Calculated properties

Q: What does HSE06 give for CaIn2Se4 (Fd-3m)?
A: The mean electron mass is 0.16 electron masses.

Q: What does LDA give for Na2Li2Cl3Br (P4/mmm)?
A: The mean electron mass is 0.38 electron masses.

Q: What does OFR2 give for CuAuV2O6 (R3) (remark: doubtful: it relaxed to a cell whose proportions differ from the given one's by over 8%)?
A: The mean electron mass is 2.63 electron masses.

Q: What does LDA give for ordered Cd0.75Zn0.25S0.75Se0.25 (R3m)?
A: The mean electron mass is 0.10 electron masses.